## CrVO3 (space group R3c)
PBEsol results
remark: not the ground state
total magnetic moment per atom: 1.00 μB/atom

## Cr2TiS4 (space group C2/m)
r2SCAN results
total magnetic moment per atom: 0.91 μB/atom

## 1T-chromium ditelluride, 2D form, 1L nanosheet
rev-vdW-DF2 results
total magnetic moment per atom: 0.79 μB/atom

## Fe2Co3Ga (space group P4/mmm)
PBEsol results
total magnetic moment per atom: 1.63 μB/atom

## NiPt (space group P-6m2), (11-20) surface plane, 6.8 Å thick
vdW-DF-cx results
total magnetic moment per atom: 0.52 μB/atom

## TaCo2Cu (space group P3m1), (11-20) surface, 8.0 Å film
r2SCAN results
total magnetic moment per atom: 0.82 μB/atom

## CoFe (space group Cmmm)
LDA results
total magnetic moment per atom: 2.21 μB/atom
experiment: CoFe (CuZn type, Pm-3m): saturation moment per atom = 2.35 μB (0 K, ordered state)

## CrTiN2 (space group P4/mmm), (110) surface, 4.2 Å film
PBEsol results
total magnetic moment per atom: 0.50 μB/atom

## MnFe2CoNi2 (space group P2/m), (001) surface, 12.2 Å film
PBE results
total magnetic moment per atom: 2.01 μB/atom

## Fe3Co2Ni (space group Cmmm), (010) surface plane, 17.5 Å thick
PBE results
total magnetic moment per atom: 2.08 μB/atom

## CrO2, (001) film, about 7 Å thick
r2SCAN+rVV10 results
total magnetic moment per atom: 0.67 μB/atom

## fcc cobalt metal
WC results
total magnetic moment per atom: 1.64 μB/atom
experiment: saturation moment per atom = 1.7 μB (fcc, approximate value)